Formula; Space group; System; Method; Remark; Result
Y2Ag2Te3Se; P-3m1; -; r2SCAN meta-GGA; -; energy of formation -1.16 eV per atom
ordered CdS0.6Te0.4; R3m, no. 160; -; DFT (PBEsol); without LO-TO splitting; top optical phonon 285 cm⁻¹
Eu3Bi2S4F4; I4/mmm; sheet, 1 layer; HSE06+D3(BJ); -; net moment 1.59 μB per atom
Sr2NiO3Cl; -; film, in (100) orientation,, roughly 8 angstroms thick; r2SCAN meta-GGA; -; net moment 0.14 μB per atom
YAg5; F-43m, no. 216; neutral yttrium-site vacancy (VY), 24-atom simulation cell; DFT (PBEsol); -; density of states within about 0.4 eV of the Fermi level 0.467 states/eV per atom
MoNi2Si3; R3m; Re substituting for Mo, 1 in 4; r²SCAN+SOC; -; density of states within about 0.4 eV of the Fermi level 0.466 states/eV per atom
Ga2Al4N5P; P3m1, no. 156; neutral aluminum-site vacancy (VAl) (site 3 of 4), 36-atom simulation cell; vdW-DF2; -; density of states within about 0.4 eV of the Fermi level 0.168 states/eV per atom
InAl2AsSb2; Imm2, no. 44; (010) surface plane, film thickness 6.5 Å; HSE06+BSE; -; binding energy of the lowest direct exciton 0.531 eV
ScV2B6; P6/mmm; (10-10) surface, 13.6 Å film; r²SCAN+D3(BJ)-ATM; -; work function 5.48 eV
Pt3Ni4Al7; P4/mmm, no. 123; -; MACE-MPA-0 (machine-learned potential); -; bulk modulus 186 GPa
TaNi7; P-6m2; Pd substituting for Ni (site 1 of 3), 1 in 21; optB88-vdW; doubtful: it includes the strain energy of another functional's geometry; substitution energy -0.06 eV
BaYPt2; P4/mmm, no. 123; -; PET-OMAD-S (machine-learned potential); -; volume 23.5 Å³ per atom
ordered Mg0.25Hg0.75Te; R3m, no. 160; (11-20) surface plane, film thickness 6.9 Å; HSEsol; -; ionization potential 5.52 eV
hexagonal vanadium diboride; -; hafnium dopant on a vanadium site (Hf_{V}), sublattice concentration 1/8; DFT-LDA; -; density of states within about 0.4 eV of the Fermi level 0.412 states/eV per atom
TiAl2; Pmmn, no. 59; (010) surface plane, film thickness 5.6 Å; DFT (PBEsol); -; work function 4.03 eV
TaW3Mo4; Pmmm, no. 47; vanadium dopant on a molybdenum site (next to 8 W), sublattice concentration 1/16; rev-vdW-DF2; doubtful: it includes the strain energy of another functional's geometry; substitution energy -0.22 eV
MnRuNiGa; F-43m; (110) surface, 8.3 Å film; mBEEF; -; "density of states within about 0.2 eV of the Fermi level 0.640 states/eV per atom; spin polarisation near the Fermi level 21.72 %; largest spin moment on one atom 3.971 μB"
KCNSe; Pbcm, no. 57; -; PET-OMAD-S (machine-learned potential); -; energy of formation -0.29 eV per atom
SnSi4C; Imm2, no. 44; (100) surface plane, film thickness 5.4 Å; r2SCAN meta-GGA; -; "mean distance to the nearest neighbour 2.129 Å; distance between the film's outermost nuclei 4.697 Å; shortest distance between two atoms 1.391 Å"
La2Ru3RhGe4; P-4m2, no. 115; neutral lanthanum-on-ruthenium antisite (LaRu) (site 1 of 3), 30-atom simulation cell; HSE06 hybrid DFT; -; density of states within about 0.4 eV of the Fermi level 0.387 states/eV per atom
manganese orthogermanate (Mn2GeO4); -; film, in (010) orientation,, roughly 14 angstroms thick; r2SCAN meta-GGA; not the ground state; electron affinity 3.64 eV
Hf4IrZn3; Pmmm; neutral Hf vacancy (next to 6 Hf, 2 Ir and 6 Zn), 32-atom cell, from the pure elements; PET-MAD-S 1.6 (machine-learned potential); -; defect formation energy 1.17 eV
In2GaBP4; Pm; neutral P vacancy (site 4 of 4), 32-atom cell; HSE06 hybrid DFT; doubtful: a hybrid seldom loses a moment, so this one has probably kept a false state from its start; "calculated widest gap near the Fermi level 0.479 eV; calculated gap between filled and empty levels 0.000 eV; net spin moment of the cell 0.003 μB; largest spin moment on one atom 0.002 μB"
AlB2-type thorium disilicide; -; neutral silicon-site vacancy (VSi), 24-atom simulation cell; DFT (PBEsol); -; density of states within about 0.4 eV of the Fermi level 0.608 states/eV per atom
Ba4RhO6; I4/mmm, no. 139; lanthanum dopant on a barium site (LaBa) (6-fold site), sublattice concentration 1/12; r2SCAN meta-GGA; -; "lattice constant a 3.994 Å; lattice constant c 24.03 Å; change in volume per atom -0.366 %"
Nb7Mo; P4/mmm, no. 123; neutral niobium-site vacancy (VNb) (site 4 of 4), 32-atom simulation cell; r2SCAN meta-GGA; -; largest shift of a host atom 0.071 Å
V5W2Cr; I4/mmm, no. 139; (100) surface plane, film thickness 8.5 Å; r2SCAN meta-GGA; -; density of states within about 0.2 eV of the Fermi level 1.109 states/eV per atom
L12 Pt3Ag; Pm-3m; Sn substituting for Ag, 1 in 8; r2SCAN meta-GGA; -; substitution energy -1.36 eV
Lu3InS2O4; P1, no. 1; -; r2SCAN meta-GGA; -; mean electron mass 0.42 electron masses
Pt7Cu; Fm-3m; Re substituting for Cu, 1 in 4; DFT-LDA; doubtful; density of states within about 0.4 eV of the Fermi level 1.171 states/eV per atom
Ca2Au8Sn; P-1; In substituting for Au (site 4 of 4), 1 in 24; r2SCAN meta-GGA; -; density of states within about 0.4 eV of the Fermi level 0.322 states/eV per atom
Sr3SiO5; P4/ncc; -; HSE06 hybrid DFT; doubtful: it includes the strain energy of another functional's geometry; energy of formation -3.03 eV per atom